Ru4Al9In3 (space group P2/m) | GGA-PBEsol (remark: doubtful: the cell and its end members may not have kept one structure) | formation energy referenced to the P42/mnm phases of RuIn3 and RuAl3: 25.96 meV/atom